DFT results

C diffusion along the coincidence interface of Rh(111) with N-terminated WC-type TaN(0001), matched at 16:13 surface cells, rotated by 13.9°, TaN strained by 1.5% and 1.5% | RPBE (remark: the same calculation in r2SCAN missed its lab check; an idealized interface) | ΔE_sub of C relative to the most stable C state there: 0.00 eV | energy penalty for interstitial occupancy by C relative to its most stable state there: 0.22 eV